| Compound | Symmetry | Theory | Calculated band gap [eV] | measured |
|---|---|---|---|---|
| zinc-blende GaP | F-43m | LAK | 2.29 | band gap 2.26 eV (approximate) |